rev-vdW-DF2 run on the reaction Mo(cyclo[C(CHCH3)CHCHCHCHCH])* → Mo* + cyclo[C(CHCH3)CHCHCHCHCH]* on Mo(111) (remark: this method missed its lab check; a much lower path may exist; an earlier saddle may be higher; no saddle, and the path may rise further) finished: energy of the proposed path's top above the adsorbed reactant = 1.14 eV
rev-vdW-DF2 run on the reaction Ru(tmm)(CO)* → Ru(CO)* + tmm* on Ru(10-11), tmm: trimethylenemethane (remark: this method missed its lab check; no saddle was found on the path) finished: energy of the proposed path's top above the adsorbed reactant = 0.64 eV